DFT results

crystal & symmetry & case & theory & remark & result \\
\hline
the aqueous equilibrium [WO4]²⁻ + C3H4O4 ⇌ [WO2(C3H2O4)(OH)2]²⁻ & - & ligand, in any protonation state: malonate & PBE0-D3(BJ)/SMD//B3LYP-D4 with 12 explicit outer waters & not checked against measurements, and ωB97M-V/SMD's mean absolute error on binding constants is 1.8 log units & log10 of the equilibrium constant at 25 °C 4.1 \\
a-Ta$_2$O$_5$ with a surface OH coverage of 4.7 per nm² & - & Mo(CO)6 adsorbed, lateral cell area: 1.27 nm² & transition-state theory on rev-vdW-DF2//r2SCAN+rVV10 & not checked against measurements; one patch of a glass that a learned potential made; the slab has a lower form & Arrhenius activation energy of molecular desorption (250 °C) 0.50 eV; log10 of the rate constant of molecular desorption in s⁻¹ (150 °C) 11.3; log10 of the rate constant of molecular desorption in s⁻¹ (250 °C) 12.5 \\
4H-silicon carbide & - & nearest-neighbor $\mathrm{F_{C}}$–$\mathrm{V_{Si}}$ pair, 4H polytype, charge +2, spin 3/2, on the hexagonal site of Si and the quasi-cubic site of C, about Cs symmetry, nucleus: C with 4 Si at 1.88 to 1.89 Å, 2.91 Å from the atom with the most spin, mean of 2 alike & r2SCAN on HSE06 geometries & a state with opposed spins is lower; not HSE06's ground state; in a test radical the isotropic part was over 25% off the all-electron value & isotropic ¹³C hyperfine coupling a 7.35 MHz; axial ¹³C hyperfine coupling b (A∥ = a + 2b) 1.67 MHz \\
Al(CH$_3$)$_3$Cl on Al/Co-terminated CoAl(110) & - & - & r2SCAN+rVV10//rev-vdW-DF2 & the same calculation in rev-vdW-DF2 missed its lab check; some starts fell apart, so it may be short-lived; the slab's lower magnetic state isn't used & formation energy (against Al(s), CH4(g), HCl(g) and H2(g)) -0.29 eV \\
gaseous P(iPr)Cl2 & - & name: dichloro(isopropyl)phosphine & ωB97X-D3(BJ) & - & P-C distance (center to ligand) 1.842 Å; P-Cl distance (center to ligand) 2.057 Å; C-P-Cl angle 100 degrees; Cl-P-Cl angle 101 degrees \\
isolated neutral V–Tl diatomic system & - & lowest state identified, spin-unrestricted SCF & scalar-relativistic MP2 & unlike r2SCAN's & net number of unpaired spins (1.1 Å apart) 2; net number of unpaired spins (1.4 Å apart) 6; net number of unpaired spins (1.5 Å apart) 6; net number of unpaired spins (1.6 Å apart) 6; net number of unpaired spins (2.2 Å apart) 4; net number of unpaired spins (2.4 Å apart) 4 \\
TaBe12 & I4/mmm & r2SCAN structure & r²SCAN & - & product ρλ of resistivity and mean free path (constant mean free path, along a) 19.8 ×10⁻¹⁶ Ω m²; product ρλ of resistivity and mean free path (constant mean free path, along c) 11.1 ×10⁻¹⁶ Ω m²; product ρλ of resistivity and mean free path (constant mean free path, from the conductivity's mean over directions) 15.7 ×10⁻¹⁶ Ω m² \\
Co grown pseudomorphically on clean WC(0001) with W termination & - & θ = 3 ML & r2SCAN+rVV10 & - & work function 4.16 eV; shortest distance from the first layer to substrate W 2.63 Å; Bader charge per atom of the first layer -0.15 e; magnitude of the top layer's Hirshfeld spin moment per atom 2.15 μB; top layer's d-band centre relative to the Fermi level -1.94 eV \\
isolated neutral Be–B diatomic system & - & most stable electronic state found, E = 0 for the dissociated atoms & scalar-relativistic PBE0 & not checked against measurements & interaction energy (1.2 Å apart) 3.453 eV; interaction energy (1.3 Å apart) 1.390 eV; interaction energy (1.4 Å apart) 0.104 eV; interaction energy (1.5 Å apart) -0.631 eV \\
a Si dangling bond (backed by three O) near the interface of SiO2 on Si(001) (model 3) & - & 3.6 Å into the amorphous SiO2 from interface 2, total charge 0, reaction: Si• + HCl → Si-Cl + H & r2SCAN+rVV10 + transition-state theory with a kT/h prefactor & one path at one site in one model; the released atom ends up bonded, not free; not checked against measurements & log10 of the zero-point-corrected forward rate per second (at 125 °C) 7.3; log10 of the zero-point-corrected forward rate per second (at 400 °C) 9.8 \\
bare amorphous Al$_2$O$_3$ surface & - & reaction Al* + CF3COOH(g) → Al(CF3COO)* + H* (on O) at a top Al atom (originally bonded to 3 O), lateral cell area of 1.11 nm² & rev-vdW-DF2//r2SCAN+rVV10 & not checked against measurements; one patch of a glass that a learned potential made & reaction energy of the ligand's uptake -2.56 eV \\
a free-standing (001) film of 6 cation layers cut from polar orthorhombic (Pca21) HfO2 & - & polar axis c, 1×2 cell, with 2 × (OH⁻ added on the positive face and H⁺ added on the negative face), doped with 1 Ti for Hf per 52 Å² cell, dopants in the outermost cation layer at the polarization's negative face & r2SCAN on r2SCAN+rVV10 geometries & not checked against measurements & solution energy (taking up rutile TiO2 and giving off monoclinic HfO2) -0.399 eV per Ti \\
wet-etch step in which aqueous F⁻ breaks the Si(OH)F-Si bond on a Si(100)-like edge of the H-capped Si10 cage & - & 3 additional explicit water molecules, 1 M etchant, associative mechanism & ωB97M-V/SMD//B3LYP-D4 & this method missed its lab check; no saddle was found, so a constrained structure stands in for it & electronic energy of the second transition state relative to the separated reactants (Si-Si breaks) -58.8 kJ/mol \\
fcc Cu (bottom) / fcc Ir (top) interface on (111) planes & - & most stable of 3 small samples, stacked bottom to top, 13:12 surface unit cells, max. strain 1.7%, 16° twist between close-packed directions, the two interfacial planes randomly intermixed (~25% of atoms exchanged) & PBEsol + Landauer transport & the same calculation in r2SCAN missed its lab check on sharp joins of pure metals; the mixing is imposed, and needn't be stable & specific resistance 0.673 fΩ m²; mean electron reflection probability (incident from the lower Cu) 34.5 %; mean electron reflection probability (incident from the upper Ir) 63.4 %; Landauer conductance per area 0.7267 ×10¹⁵ S/m² \\
coherent rutile TiO$_2$/SiO$_2$ multilayer with periodic (110) stacking & - & 2 and 2 cation planes in turn, stress-free, space group Pmma, the ideal rutile cell's axes a ≤ b, single domain at 0 K and fixed strain & r2SCAN+rVV10 with PBEsol's Born charges and ε∞ & this method missed its lab check; functionals disagree on whether it's polar; undoped rutile TiO2 comes out much too soft & permittivity between fields of ±1 MV/cm (normal to the layers) 23.4; polarization induced by 1 MV/cm (normal to the layers) 1.98 μC/cm²; energy density stored at 1 MV/cm (normal to the layers) 0.98 J/cm³ \\
hydroxylated monoclinic HfO$_2$ (-111) facet with 2.3 terminal OH and 2.3 μ-OH groups per nm² & - & surface O atom (bonded to 2 Hf, and to Si of the adsorbate; 0.5 Å below the adsorbate-free surface's top heavy atom) beside reacted Si2Cl6 (split into Cl5Si2 (on Hf and O) and Cl (on Hf)), surface concentration Γ = 0.76 nm⁻² & r2SCAN ΔSCF on r2SCAN+rVV10 geometries & its lab check passed, but had no case like this; other products may be lower & core-level O 1s binding energy (from the vacuum level of the adsorbate-free surface, calibrated to one measured line) 536.28 eV; core-level O 1s binding-energy shift (relative to the substrate's own line) 1.07 eV; initial-state part of the O 1s shift (relative to the substrate's own line) 0.58 eV; final-state (screening) part of the O 1s shift (relative to the substrate's own line) 0.49 eV \\
Al(N(CH$_3$)$_2$)(C$_2$H$_5$)* → Al(C$_2$H$_5$)* + N(CH$_3$)$_2$* on Al$_3$Sc(111) (mixed Al/Sc termination) & - & - & RPBE//rev-vdW-DF2 & the saddle has no imaginary mode on a rigid slab & activation barrier from the adsorbed reactant 0.56 eV \\
gas-phase dissociation Hf(NH2)3(NMe2) → Hf(NH2)3 + NMe2 & - & - & ωB97M-V//ωB97X-D3(BJ) & not checked against measurements & bond dissociation energy at 0 K 4.07 eV \\
H at the Rh(111)/TaN(0001) coincidence interface with N-terminated WC-type TaN & - & minimum-energy site, areal solute density 1/1.00 nm⁻², commensurate 16:13 surface cells, θ = 13.9°, ε(TaN) = 1.5%, 1.5% & r²SCAN & an idealized interface, with no sites tried inside the TaN & shortest H-Rh distance from the solute 1.80 Å; Bader charge of the H solute -0.12 e; Voronoi volume of the H solute 11.8 Å³ \\
a shorted capacitor of wurtzite Al0.75Sc0.25N (0001) between B-ended TiB2(0001) electrodes & - & 8 cation planes thick, ordered alloy with zigzag chains of the rarer cation, AlB2-type TiB2 strained to fit the film, abrupt single-domain model, planes counted from the interface that the polarization points away from & r2SCAN+rVV10 & not checked against measurements; the electrode is strained by up to 6.8% & out-of-plane polar cation-anion offset in cation plane 1 0.51 Å; out-of-plane polar cation-anion offset in cation plane 2 0.59 Å; out-of-plane polar cation-anion offset in cation plane 3 0.58 Å; out-of-plane polar cation-anion offset in cation plane 4 0.58 Å; out-of-plane polar cation-anion offset in cation plane 5 0.58 Å; out-of-plane polar cation-anion offset in cation plane 6 0.58 Å \\
decomposition of adsorbed cyclo[C(CCH)CCHCHCHCH] to adsorbed cyclo[C(C)CCHCHCHCH] and adsorbed CH on Mo(110) & - & - & r2SCAN+rVV10//rev-vdW-DF2 & the same calculation in rev-vdW-DF2 missed its lab check & activation barrier from the adsorbed reactant 1.16 eV \\
a-InGaZnO (In:Ga:Zn = 4:2:3) & - & Zn atom (neighbours O at 1.92, 1.96, 1.99 and 2.02 Å; nearest metal Ga at 3.07 Å; 2.33 Å from the defect) at an O vacancy (charge +1; the missing O was bonded to 1 In, 1 Ga and 1 Zn; nearest metals Ga at 1.9 Å, Zn at 2.3 Å, In at 2.6 Å, Zn at 3.0 Å and In at 3.5 Å) & LAK on r2SCAN geometries & not checked against measurements; a learned potential made the glass; it may ionize in a larger cell; the isotropic part lacks core polarization; this form is never the stable one in HSE06 & isotropic ⁶⁷Zn hyperfine coupling -10.6 MHz; principal ⁶⁷Zn hyperfine value (smallest in size) -6.4 MHz; principal ⁶⁷Zn hyperfine value (middle in size) -12.0 MHz; principal ⁶⁷Zn hyperfine value (largest in size) -13.6 MHz \\
MoSi2 & I4/mmm & free-standing 0.45 nm thick (110) film, 2 atomic layers, 300 K, current along [1-10] & PBEsol on rescaled r2SCAN geometries & not checked against measurements & ballistic conductance per width (Fermi level shifted by -0.2 eV) 4.70 G₀/nm; ballistic conductance per width (Fermi level shifted by -0.1 eV) 4.58 G₀/nm; ballistic conductance per width (Fermi level shifted by +0.1 eV) 3.92 G₀/nm; ballistic conductance per width (Fermi level shifted by +0.2 eV) 4.04 G₀/nm \\
CoSi$_2$ (cobalt disilicide) & - & type A step (close-packed edge, {100}-type riser) between (111) terraces, fluorite structure, unreconstructed, terrace ending in a whole Si-Co-Si layer, one layer high, from the vicinal (223) surface with terraces 15.2 Å wide, second lowest-energy edge termination in PBEsol at midway chemical potentials, whose least coordinated atom is Si with 5 neighbours, stoichiometric, for the Si atom with 9 neighbours within 2.76 Å & GGA-PBEsol & - & outward displacement from the bulk site (normal to the vicinal surface) -0.01 Å; mean change in its bond lengths from the bulk -0.8 % \\